Computed values

monoclinic Pt6RhRu (C2/m)
functional: r²SCAN
mean spins with what they induce (Ru): 1.72 μB
mean spins with what they induce (Rh): 1.11 μB

monoclinic RhCd2F8 (C2/m)
functional: r²SCAN
mean spins with what they induce (Rh): 1 μB

infinite-layer FeSrO2 (P4/mmm)
functional: r²SCAN
mean spins with what they induce (Fe): 3.85 μB

orthorhombic Co2NiO6 (Cmce)
functional: r2SCAN+U+rVV10
mean spins with what they induce (Co): 1 μB

monoclinic RuBrCl6 (C2/c)
functional: r2SCAN+rVV10
mean spins with what they induce (Ru): 3 μB

tetragonal CuCoZr6 (I4/mmm)
functional: r²SCAN
mean spins with what they induce (Co): 1.07 μB

orthorhombic rhodium(IV) fluoride (Cmmm)
functional: r2SCAN+rVV10
mean spins with what they induce (Rh): 1 μB

monoclinic Ag2GeF8 (C2/m)
functional: r2SCAN+rVV10
mean spins with what they induce (Ag): 1 μB

cubic Gd3Sb5O12 (I-43m)
functional: r²SCAN
mean spins with what they induce (Gd): 7 μB

ilmenite-type manganese metastannate
functional: r2SCAN+U
mean spins with what they induce (Mn): 5 μB

orthorhombic FeHoC2 (Amm2)
functional: r²SCAN
remark: With all its spins parallel, the crystal lies 12 meV per spin above this order in r2SCAN, which is far less than in the model. So its spins don't follow the model, and none of these values can be relied on
mean spins with what they induce (Fe): 1.68 μB

rhombohedral Co3NiO8 (R-3m)
functional: r2SCAN+U+rVV10
mean spins with what they induce (Co): 1 μB

orthorhombic MnSrS2 (Cmcm)
functional: r²SCAN
mean spins with what they induce (Mn): 4.78 μB

tetragonal Mn4BaO8 (I4/m)
functional: r²SCAN
mean spins with what they induce (Mn): 3.49 μB

monoclinic TiCoRbSe3 (P2_1/m)
functional: r²SCAN
mean spins with what they induce (Co): 1.77 μB

tetragonal RhGaCoO4 (P4_122)
functional: r2SCAN+U
mean spins with what they induce (Co): 3 μB